## alpha-quartz SiO₂, pair made of interstitial Na and C on the Si site (Naᵢ–C_Si), charge 0, spin 1/2, about C1 symmetry, nucleus: Na with 6 O at 2.10 to 2.77 Å, part of the defect, 2.91 Å from the atom with the most spin
r2SCAN on HSE06 geometries results
remark: the isotropic part lacks core polarization
²³Na isotropic hyperfine coupling constant: 10.5 MHz
²³Na axial hyperfine parameter b (with A∥ = a + 2b): 0.82 MHz

## wurtzite ZnO (P63mc), Na on Zn's site next to a vacancy of O, charge 0, spin 1/2, about Cs symmetry, nucleus: Na with 3 O at 2.16 to 2.18 Å, part of the defect, 3.27 Å from the atom with the most spin
r2SCAN on HSE06 geometries results
remark: this charge is never the stable one; the isotropic part lacks core polarization
²³Na isotropic hyperfine coupling constant: 36.6 MHz
²³Na axial hyperfine parameter b (with A∥ = a + 2b): 5.28 MHz